Calculated properties

At the HSE06-D3(BJ)//r²SCAN+rVV10 level, the reaction NH3(g) → NH2* + H* (dissociative adsorption; NH2 goes to the Ga atom and H to the N atom) at two bonded surface atoms (bare Ga and bare N) on clean GaN(11-20) (1.14 nm² cell) (remark: r2SCAN+rVV10 missed its lab check on barriers) shows an activation barrier from the adsorbed state of 1.39 eV, an apparent barrier referenced to separated reactants of -0.36 eV and a backward reaction barrier of 1.03 eV.
According to rev-vdW-DF2, HfCp(NMe2)3 adsorbed on bare Ru(0001) (associative (non-dissociative) adsorption at 0.99 nm⁻²) (remark: the same calculation in r2SCAN+rVV10 missed its lab check) has an adsorbate binding energy E$_b$ (more negative = stronger binding) of -2.82 eV.